Simulation summary

Q: What does r²SCAN give for monoclinic LaMg₂TaO₆ (Pc)?
A: The E_form is -3.23 eV per atom.

Task: estimate the r²SCAN result for orthorhombic Ca₂ScO₃ (Immm).
Answer: E_form -3.13 eV per atom

Q: What does r²SCAN give for monoclinic Cs₂BaZn₄Ga₄Sb₈O₃₂ (P2)?
A: The E_form is -1.77 eV per atom.

Task: estimate the GGA-PBEsol result for cubic SrCa₃ (Pm-3m).
Answer: E_form 0.01 eV per atom

Q: What does r²SCAN give for cubic LiLuMg₆ (P-43m)?
A: The E_form is 0.00 eV per atom.

Task: estimate the r²SCAN+rVV10 result for AlB2-type YB₂.
Answer: E_form -0.65 eV per atom

Task: estimate the r²SCAN result for monoclinic SrLaPt₆P₂ (P2/m).
Answer: E_form -1.05 eV per atom

Q: What does r²SCAN give for cubic La₄C (Pm-3m) (without spin polarization)?
A: The E_form is 0.04 eV per atom.

Experiment gives SeO2 (P42/mbc) a formation enthalpy of -230 kJ/mol (298 K).
Task: estimate the r²SCAN+rVV10 result for orthorhombic SeO₂ (P2₁2₁2₁).
Answer: E_form -0.73 eV per atom

Q: What does r²SCAN give for BaLaZr3Ru2SnSe (P4/nmm)?
A: The E_form is -1.04 eV per atom.

Q: What does GGA-PBEsol give for rhombohedral Cu₂Be₃B (R-3m)?
A: The E_form is -0.04 eV per atom.

Task: estimate the r²SCAN result for rhombohedral AcP (R-3m).
Answer: E_form -1.70 eV per atom

Q: What does r²SCAN give for cubic NiGe₂ (Fm-3m)?
A: The E_form is -0.11 eV per atom.

Experimentally, GeSe2 (phase not stated) has a formation enthalpy of -93.2 kJ/mol (298.15 K).
Q: What does r²SCAN+rVV10 give for trigonal GeSe₂ (P-3m1)?
A: The E_form is -0.17 eV per atom.

When B2S3 (phase not stated) is measured, the formation enthalpy is -252.2 kJ/mol (298.15 K).
Task: estimate the optB86b-vdW result for monoclinic B₂S₃ (C2/m).
Answer: E_form -0.35 eV per atom

Task: estimate the HSE result for monoclinic Pd₆AsS (C2).
Answer: E_form -0.39 eV per atom

Q: What does r²SCAN+rVV10 give for orthorhombic TiSeS (Pnma)?
A: The E_form is -1.41 eV per atom.

Q: What does r²SCAN give for Sc6N (P-31m)?
A: The E_form is -0.58 eV per atom.

Q: What does r²SCAN give for orthorhombic Zn₁₅PdTe₁₅ (Pmn2₁)?
A: The E_form is -0.49 eV per atom.

Task: estimate the r²SCAN result for orthorhombic BiZnReO₆ (P2₁2₁2).
Answer: E_form -1.56 eV per atom

Task: estimate the r²SCAN+rVV10 result for rhombohedral MgSn₄Se₅ (R-3m).
Answer: E_form -0.61 eV per atom

Q: What does r²SCAN give for triclinic MgAl₃PTe₄ (P1)?
A: The E_form is -0.69 eV per atom.

Q: What does r²SCAN give for Ta2Nb5B4C4 (Immm)?
A: The E_form is -0.76 eV per atom.

Q: What does r²SCANh give for CsTh2I5 (P-1)?
A: The E_form is -1.40 eV per atom.